First-principles data

zirconium cobalt platinum silicide (Zr₂CoPtSi₂) (space group C2/m) | LDA (VWN) | calculated energy band gap 0.0 eV
Zr-Ru compound Zr₄Ru (space group R3̄m) | SevenNet-0 (machine-learned potential) (remark: doubtful: it relaxed to a cell whose proportions differ from the given one's by over 8%) | ΔE_f -0.2 eV per atom
magnesium gallium tin oxide (MgGa₂SnO₆) (space group R3) | HSE06 | energy at which optical absorption first reaches 10 per micrometre 5.214 eV | optical reflectance for 589 nm light 9.407 % | real part of the complex refractive index at 589 nm 1.885 | absorption index k at 589 nm 0.000 | real part of the complex refractive index at 193 nm 2.132 | absorption index k at 193 nm 0.304
Mg-Sn-Bi compound MgSn₂Bi₂ (space group R3̄m) | PET-MAD-S 1.6 (machine-learned potential) | average volume per atom 30 Å³/atom
C₄Br₄S₃ (space group P1̄), (010) plane strained biaxially by +0.75% | rVV10 (remark: doubtful) | hole effective mass (harmonic mean over directions) 2.545 mₑ
Pd-Cd compound PdCd₂ (space group C2/m) | PBEsol | average volume per atom 18 Å³/atom
CdSe (cadmium selenide) (space group R3̄m), with the lattice vectors of CdTe | r2SCAN+D3(BJ) | hole effective mass (harmonic mean over directions) 1.161 mₑ | single-crystal elastic constant C11 48.42 GPa | single-crystal elastic constant C12 17.34 GPa | single-crystal elastic constant C13 -2.57 GPa | single-crystal elastic constant C33 -0.74 GPa; vs experiment: unstrained CdSe (P63mc): hole mass = 0.6 m_e (density-of-states)
Li-Mg-Sn compound Li₂MgSn (space group F4̄3m) | LDA | ΔE_f -0.4 eV per atom
C10H12Cl2AgN4O2 (space group P-1), at 3 GPa | LDA (remark: doubtful: the average over energy may be far from the value at the Fermi level itself, and can even change the other way) | density of states within about 0.4 eV of the Fermi energy 0.087 states/eV per atom
zinc gallium tin antimonide (ZnGaSnSb₃) (space group Imm2) | BEEF-vdW | ΔE_f -0.1 eV per atom
LuCuO3 (space group Pbcm) | r2SCAN+D4 | calculated minimum direct energy gap 1.234 eV
C₃₂H₂₂CuN₈O₄S₄ (space group P1), at a pressure of 2 GPa | rVV10+SOC (remark: doubtful: the gap is so narrow that the bands may be inverted) | hole effective mass (harmonic mean over directions) 2.091 mₑ
Pd-Ga compound PdGa₆ (space group P4/mmm) | SevenNet-l3i5 (machine-learned potential) (remark: doubtful: it relaxed to a cell whose proportions differ from the given one's by over 8%) | lowest ω_opt(Γ) (< 0 if imaginary) -45.68 cm-1
Au12Zn3Sn (space group P4/mmm) | LDA | density of states within about 0.4 eV of the Fermi energy 0.337 states/eV per atom
InAl₂PSb₂ (space group Cm) | r²SCAN | hole effective mass (harmonic mean over directions) 0.389 mₑ
scandium manganese phosphide (ScMn₂P₂) (space group I4/mmm) | optPBE-vdW | calculated energy band gap 0.0 eV
Fe3Ir13 (space group Amm2) | PET-OMat-S (machine-learned potential) | lowest ω_opt(Γ) (< 0 if imaginary) 84.43 cm-1
yttrium antimonide (YSb₂) (space group P4/nmm) | PBEsol | ΔE_f -0.7 eV per atom
Co-Ag-Cu compound Co₃Ag₃Cu (space group Cm) | EAM (force field) (remark: without LO-TO splitting) | highest optical phonon frequency at Γ 259 cm-1
scandium bismuth oxide (ScBiO₄) (space group Cmmm) | SCAN | calculated energy band gap 0.6 eV
calcium vanadium chromium fluoride (Ca₂VCrF₁₀) (space group P1̄), at a pressure of 6 GPa | HSE06 | calculated energy band gap 3.7 eV
Cu3SbSe4 (space group I-42m), +2% uniaxial strain along [001] | optB88-vdW | calculated energy band gap 0.0 eV; vs experiment: unstrained Cu3SbSe4 (I-42m): band gap = 0.31 eV (300 K, reported gaps scatter widely, probably defects, absorption)
Mn7Ru (space group I4/mmm), on the lattice of V7Ru | LDA (VWN) | calculated energy band gap 0.0 eV
HfTiMn2Cu8Ga4 (space group I4/mmm) | r²SCAN | average volume per atom 13 Å³/atom
U₃O₈ (triuranium octoxide) (space group Cmmm), (010) plane strained biaxially by +2.25% | r²SCAN | highest spin magnetic moment among all atomic sites 0.778 Bohr magnetons | strain-induced change in total energy 66.47 meV atom⁻¹ | average in-plane stress (tensile positive) 10.10 GPa
zirconium chromium nickel telluride (ZrCrNi₄Te₆) (space group Pm), with the lattice vectors of ZrTiNi₄Te₆ | HSE06 (remark: doubtful) | highest spin magnetic moment among all atomic sites 3.448 Bohr magnetons
TiWS₂Se₂ (space group P3̄m1), (0001) plane strained biaxially by +1% | HISS | calculated energy band gap 0.0 eV
Ga5P2As2Sb (space group C2) | LDA (remark: doubtful: it includes the strain energy of another functional's geometry) | ΔE_f -0.3 eV per atom
Sc-Pd-Ni compound ScPd₂Ni (space group P4/mmm), spin polarization neglected | LDA (remark: doubtful: it includes the strain energy of another functional's geometry) | E − E(FM start) -0.44 meV per Ni atom
Al₆N₄PAs (space group P3m1) | SevenNet-0 (machine-learned potential) (remark: doubtful: it relaxed to a cell whose proportions differ from the given one's by over 8%) | average volume per atom 13 Å³/atom
manganese cobalt indium nitride (MnCo₂InN) (space group P4/mmm), ε_[001] = -1.6%, uniaxial | r²SCAN | magnetic moment 1.0 μ_B/atom
strontium ruthenium sulfide (Sr₂RuS₄) (space group I4/mmm), at a pressure of 4 GPa | LDA | density of states within about 0.2 eV of the Fermi energy 0.659 states/eV per atom